First-principles data

Within DFT (PBEsol), rhombohedral ordered Hg0.2Cd0.8S0.4Se0.6 (R3m, No. 160) is found to have a lowest optical phonon at the zone centre (negative if imaginary) of 21.22 cm⁻¹, a mean lattice thermal conductivity at 300 K of 2.786 W/(m K), a lattice thermal conductivity across the c axis at 300 K of 3.117 W/(m K) and a mean lattice thermal conductivity at 300 K with a single isotope of each element of 2.826 W/(m K).

orthorhombic Co2Rh3Ca2B4 (Fmmm, No. 69) was studied in DFT (PBEsol), where its lowest optical phonon at the zone centre (negative if imaginary) equals 97.55 cm⁻¹, its electron-phonon coupling constant λ equals 0.452 and its electrons' mean free path at 300 K equals 6.021 nm.